1. FrOsF$_{6}$ (francium osmium fluoride) (R$\bar{3}$m, #166): DFT-r2SCAN min. optical phonon freq. at Γ (imag. as negative) -36.46 cm⁻¹